amorphous HfO2 with 6.7 OH per nm², diethylzinc adsorbed on a full inhibitor layer of aniline (bound by aniline + OH* → C6H6N* + H2O; 4.2 per nm²), 1.19 nm² cell, gas at 10 Pa; transition-state theory on rev-vdW-DF2//r2SCAN+rVV10 (remark: not checked against measurements; one patch of a glass that a learned potential made; with estimated vibrations); log10 of the equilibrium fractional coverage by the intact molecule, ignoring reactions (250 °C): -9.3
OH-terminated amorphous SiO<sub>2</sub> (4.1 OH nm⁻²), reaction O-H* + Al(iBu)3 → O-Al(iBu)2* + isobutane (Al(iBu)3 = triisobutylaluminium) at a full inhibitor layer of (dimethylamino)trimethylsilane (bound by SiMe3(NMe2) + H* → SiC3H9* + C2H7N; 2.8 per nm²), less one molecule per cell,, 10 Pa gas pressure, 1.45 nm² cell; transition-state theory on ωB97M-V//r2SCAN+rVV10 (remark: not checked against measurements; one patch of a glass that a learned potential made; the slab has a lower form; with estimated vibrations); Arrhenius activation energy of the reaction from the adsorbed state (250 °C): 0.76 eV; log10 of the rate constant of the reaction from the adsorbed state in s⁻¹ (250 °C): 5.7; log10 of the reverse rate constant in s⁻¹ (250 °C): -12.2; Arrhenius activation energy of desorption of the gaseous product (250 °C): 0.38 eV; log10 of the rate constant of desorption of the gaseous product in s⁻¹ (250 °C): 11.6; log10 of the reaction probability per collision (250 °C): -3.8
bare (100) face of TiN, reaction [C7H6O]* + Ru(tmm)(CO)3 → [C7H6O]Ru(tmm)(CO)2* + CO (Ru(tmm)(CO)3 = tricarbonyl(trimethylenemethane)ruthenium) at a full inhibitor layer of benzaldehyde (bound by benzaldehyde → benzaldehyde*; 2.2 per nm²), less one molecule per cell,, 10 Pa gas pressure, 1.78 nm² cell; transition-state theory on optB88-vdW//r2SCAN+rVV10 (remark: not checked against measurements; from a constrained structure, not a true saddle; the separated products may be too high; with estimated vibrations); log10 of the net rate per site in s⁻¹, ignoring competing reactions (150 °C): -7.2; log10 of the net rate per site in s⁻¹, ignoring competing reactions (250 °C): -6.3; log10 of the net rate per site in s⁻¹, ignoring competing reactions (350 °C): -5.6
bare Ru(0001), MoO2Cl2 adsorbed on a full inhibitor layer of butanal (bound by butanal → C4H7O* + ½ H2; 3.8 per nm²), 1.57 nm² cell, gas at 10 Pa; transition-state theory on optB88-vdW//r2SCAN+rVV10 (remark: not checked against measurements; with estimated vibrations); log10 of the equilibrium fractional coverage by the intact molecule, ignoring reactions (400 °C): -3.1